DFT results

Calculations on *CFO → *CO + *F over Ru(0001) with r2SCAN+rVV10//rev-vdW-DF2 (remark: not checked against measurements) yield a surface reaction energy ΔE, each adsorbate in its own cell of -1.15 eV.